1. initially bare amorphous HfO2, with O replaced by 2 Cl at 0.8 per nm², recoil ejection of Hf from the surface, kick along the outward normal to the Hf atom, which has 5 Hf-O and 1 Hf-Cl bonds to the surface and lies 1.50 Å below the highest atom, 1.19 nm² cell at 0 K, one trajectory after a recoil of 18.69 eV, the departing fragment being the kicked atoms with any ligands that hung on them, less any that have broken away: r²SCAN molecular dynamics (remark: a learned potential made the glass) greatest force pulling the departing fragment back 8.93 eV/Å, height of the departing fragment above its starting position at the greatest restoring force 2.95 Å